a (101)-oriented orthorhombic SrPd₂Sn₄ surface [Cmcm, no. 63] was studied in r2SCAN+rVV10, where its work function φ equals 3.92 eV.
Within HSE06, tetragonal AgGa₂AsSe₂ [I4̄m2, no. 119] is found to have a hole Fermi surface complexity factor (HSE06) of 1.0, a smallest eigenvalue of the HSE06 hole effective mass tensor of 0.33 m0, a m_h* in the heaviest direction (HSE06) of 0.74 m0, a minimum vertical separation between the two highest valence bands near the VBM (HSE06) of 0.13 eV, an assured hole Fermi surface complexity factor (HSE06) of 1.0 and an assured DOS mass m_d* for holes from HSE06 of 0.41 m0.
Within HSE06+D3, rhombohedral ordered Ga₀.₅Al₀.₅Sb [R3m, no. 160] is found to have a theoretical direct gap E_g^dir of 1.21 eV, a theoretical band gap with SOC of 0.98 eV, a mass density of 5.07 g/cc and an E_hull (compound itself excluded from the hull) of 4 meV per atom.
Within r2SCAN+rVV10, monoclinic BiO₂ (bismuth tetroxide) [C2/c, no. 15] is found to have an elastic shear modulus of 52 GPa and a modulus of elasticity in tension of 132 GPa.
Sr3Pt4As4 [Pmmm] was studied in r2SCAN, where its magnetic moment equals 0.00 μB per atom.
wurtzite-derived Zn₂PN₃ (temperature: 300) was studied in HSE06, where its HSE06 BTE lattice thermal conductivity κ_L in the best-conducting direction at 300 K equals 32.44 W/(m·K), its HSE06-BTE average κ_lat at 300 K with no isotope scattering equals 30.70 W/(m·K), its relative contribution of four-phonon processes to the scattering of heat-carrying modes at 300 K, from the Boltzmann transport equation with HSE06 equals 5.0 %, its phonon mean-free-path at a normalised accumulated thermal conductivity of 0.5 at 300 K (Peierls–Boltzmann equation, HSE06) equals 310.3 nm, its κ_L along a at 300 K (HSE06, BTE) equals 29.17 W/(m·K) and its κ_L along b at 300 K (BTE, HSE06) equals 26.46 W/(m·K).
Within r2SCAN, a (011̄2)-oriented trigonal Ti₄TaOs surface [P3m1, no. 156] is found to have a specific surface energy of 2.19 J/m^2.
zincblende magnesium telluride was studied in PBEsol, where its fully quasi-harmonic average linear thermal expansivity at 300 K using the PBEsol functional equals 4.6 ppm/°C and its fraction of the positive contribution to thermal expansion canceled by modes with negative Grüneisen parameters at 300 K (PBEsol) equals 56 %.